Calculated properties

When a substitutional Re impurity (Re<sub>Si</sub>) in diamond cubic Si (charge +1, spin 1, about Td symmetry, nucleus: Re with 4 Si at 2.41 Å, part of the defect and with the most spin) is calculated with DD-PBE0 on HSE06 geometries (remark: transition-metal guests' couplings missed their lab check; the orbital term is left out, and may be large), the isotropic ¹⁸⁷Re hyperfine coupling a is -62.2 MHz and the axial ¹⁸⁷Re hyperfine coupling b (A∥ = a + 2b) is 0.00 MHz.